First-principles data

Calculations on CuLaSSe (space group P21/c, #14) with r²SCAN yield a Bader volume averaged over La sites of 20.7 Å³, a Bader volume averaged over Cu sites of 13.8 Å³, a Bader volume averaged over Se sites of 27.4 Å³ and a Bader volume averaged over S sites of 25.1 Å³.